Computed values

| crystal | system | method | TS bond length of the new As-Si bond [angstrom] | TS bond length of the new H-Si bond [angstrom] | TS bond length of the scissile As-H bond [angstrom] | lower bound on the imaginary frequency of the transition state [cm-1] |
|---|---|---|---|---|---|---|
| otherwise Cl-covered Si(001)-2×1 | reaction AsH2C(CH3)3(g) → AsHC(CH3)3* + H* (dissociative adsorption) at the two atoms of one dimer (bare Si and bare Si), 2.36 nm² cell | r2SCAN+rVV10 | 2.44 | 2.11 | 1.64 | 698 |